r²SCAN with spin–orbit coupling run on olivine-type MgAl2S4, conduction electrons finished: S (300 K, doping 1e+21 cm⁻³) = -28 μV/K
r²SCAN+rVV10 run on Cr(O2)F2 (C2/m) finished: average Bader charge of Cr = 1.99 e, average Bader charge of O = -0.32 e, average Bader charge of F = -0.68 e
r2SCAN meta-GGA run on CsCdP3O9 (Pnma), at 300 K finished: lattice contribution to the b-axis thermal conductivity = 0.98 W/mK, lattice part of the thermal conductivity along c = 0.98 W/mK
HSE06 with spin–orbit coupling run on InTeSe3 (P21/m), valence-band holes finished: S (300 K, doping 1e+20 cm⁻³) = 3 μV/K
r²SCAN with hybrid band edges run on amorphous SiO2 on 3C-SiC(100) (remark: a learned potential made the glass; this method failed its lab check) finished: valence band offset (barrier for holes) = 4.36 eV, E_c(SiO2) − E_v(3C-SiC) = 5.75 eV [measured: the interface of SiO2 with SiC (3C): valence band offset = 2.9 eV (SiC's edge is the higher)]
r²SCAN with HSE06 band edges run on Ca2LaNbO6 (R3), F on O's site, site 9b at 0.07 0.67 0.28 (remark: further charges may be stable) finished: charge-state transition level (1+/0) under the CBM = 0.89 eV
r²SCAN with spin–orbit coupling run on PdSiSe3 (C2/m), valence-band holes (remark: The undoped crystal's own electrons and holes change the coefficient by 10 μV/K or more up to 10¹⁸ per cm³ at 900 K, and the second set's often at heavier doping and lower temperature too. Those values hang on the gap, and on giving electrons and holes the same relaxation time. r2SCAN usually makes a gap too narrow) finished: (S²σ/τ)_max at T = 300 K = 16 ×10¹⁰ W/(m K² s)
r2SCAN meta-GGA run on V2Rh6Pt (C2/m) finished: platinum electric field gradient (V_zz) = -9.77 ×10²¹ V/m², (V_xx − V_yy)/V_zz at the Pt site = 0.03
r²SCAN with HSE06 band edges run on beta-La2WO6 (P212121), La on W's site, site 4a at 0.04 0.38 0.13, in the growth that favours it most finished: E_form at the VBM (q = +3) = -0.14 eV, E_form at the VBM (q = +2) = 1.12 eV, E_form at the VBM (q = +1) = 2.65 eV, E_form at the VBM (q = -1) = 6.04 eV, E_form at the VBM (q = -2) = 7.90 eV, E_form at the VBM (q = -3) = 9.68 eV
r2SCAN meta-GGA run on Ir2PtB2 (I4/mmm), 193Ir Mössbauer spectrum finished: quadrupole splitting ΔE_Q of Ir = 0.52 mm/s, iridium electric field gradient (V_zz) = 3.35 ×10²¹ V/m², (V_xx − V_yy)/V_zz at the Ir site = 0.00
r2SCAN meta-GGA run on Sc2OsZn (P4/mmm) finished: osmium electric field gradient (V_zz) = 18.4 ×10²¹ V/m², (V_xx − V_yy)/V_zz at the Os site = 0.00
r2SCAN meta-GGA run on Na3CoO2 (P42/mnm) finished: avg. Bader vol. (Na) = 9.8 Å^3, avg. Bader vol. (Co) = 33.4 Å^3, avg. Bader vol. (O) = 18.7 Å^3
r2SCAN meta-GGA run on Ba3EuIr2O9 (C2/c), 193Ir Mössbauer spectrum finished: quadrupole splitting ΔE_Q of Ir = 4.61 mm/s, iridium electric field gradient (V_zz) = 29.9 ×10²¹ V/m², (V_xx − V_yy)/V_zz at the Ir site = 0.08
r2SCAN meta-GGA run on Mg6PtBi2 (P-62m) finished: platinum electric field gradient (V_zz) = 18.5 ×10²¹ V/m², (V_xx − V_yy)/V_zz at the Pt site = 0.00, bismuth electric field gradient (V_zz) = 4.89 ×10²¹ V/m², magnitude of C_Q(Bi) = 49.9 MHz, maximum bismuth nuclear quadrupole resonance (NQR) frequency = 8.32 MHz
HSE06 hybrid DFT run on KCdZnF6 (P312) finished: calculated band-gap energy = 0.6 eV
r²SCAN+rVV10 with HSE06 band edges run on BiBrTe on In2Se3-tet (remark: this method failed a lab check: barrier for holes) finished: barrier height for holes going from In2Se3-tet to BiBrTe = 0.367 eV